Calculated properties

Formula, System, Theory, Remark, ⁹¹Zr Fermi contact term A_iso [MHz]
m-zirconia, "missing O atom next to a H interstitial, charge -2, spin 1/2, on the O site with 4 Zr at a mean 2.21 Å, about C1 symmetry, nucleus: Zr with 1 H at 2.07 Å and 6 O at 2.07 to 2.31 Å, 3.27 Å from the atom with the most spin", DD-PBE0 on HSE06 geometries, "hardly checked against measurements for such a metal; much of the isotropic part may be the PAW potential's error; the isotropic part is numerically unsure by about 3 MHz; the orbital term is left out, and may be large; the isotropic part lacks core polarization", 2.29